Calculated properties

AgAlSnTe3S [P1]
functional: LDA
remark: doubtful
directional harmonic mean hole mass ⟨1/mh*⟩⁻¹: 0.277 m₀

Sc2PbSnO6 [R3], +3% biaxial strain in the (0001) plane
functional: HSE06
remark: without LO-TO splitting
highest phonon wavenumber at q = 0 (without LO–TO splitting): 630 cm-1